hafnium tin oxide HfSnO4 [I4_1/amd]; rSCAN (remark: doubtful); hole eff. mass (directional harmonic avg.) 1.653 m_0
hafnium platinum sulfide Hf3PtS8 [P2/m]; optB88-vdW; hole eff. mass (directional harmonic avg.) 1.003 m_0
cesium zinc tin telluride Cs2ZnSnTe4 [I-42m]; DFT-r2SCAN; hole eff. mass (directional harmonic avg.) 0.569 m_0
CdKSnTe4Tl [I222]; r²SCAN+SOC; hole eff. mass (directional harmonic avg.) 0.690 m_0
aluminum selenide Al2Se5 [C2/m], atomically thin sheet, 4-layer slab; DFT-r2SCAN; hole eff. mass (directional harmonic avg.) 0.697 m_0
Ge2Pt3SiTi3 [Imm2]; DFT-r2SCAN; hole eff. mass (directional harmonic avg.) 0.643 m_0
sodium lithium lead sulfide NaLiPb2S3 [Cm]; GAM (remark: doubtful); hole eff. mass (directional harmonic avg.) 1.570 m_0
Hf2N2Se [Immm]; HLE16 (remark: doubtful); hole eff. mass (directional harmonic avg.) 1.559 m_0
Al2SSe2 [Imm2]; SCAN; hole eff. mass (directional harmonic avg.) 1.250 m_0
antiferrodistortive O3SrTi; mBEEF (remark: doubtful); hole eff. mass (directional harmonic avg.) 1.278 m_0
CCuKSi [P4mm]; DFT-PBEsol (remark: doubtful: the gap is so narrow that the bands may be inverted); hole eff. mass (directional harmonic avg.) 0.797 m_0
cesium indium vanadium chloride CsInVCl6 [P312]; DFT-PBEsol (remark: not the ground state; doubtful); hole eff. mass (directional harmonic avg.) 5.442 m_0